First-principles data

1. thallium gallium fluoride (TlGaF6) in R-3, no. 148, at the lattice parameters of InGaF6: r²SCAN ⟨d⟩ from the Tl site to its 6 NNs 2.171 Å